Simulation summary

ordered Ge₀.₅Si₀.₅O₂ [I4̄], (110) biaxial strain, ε = -0.75% by HSE06@PBE => theoretical electronic band gap 6.3 eV